{"compound": "Sn2Sb2Se5", "space_group": "P-3m1", "method": "HSE06", "calculated energy gap [eV]": 0.38}
{"compound": "Al4Ba7Sb9", "space_group": "Pmmn", "method": "r2SCAN+rVV10", "net magnetic moment μ [μ_B/atom]": 0.00}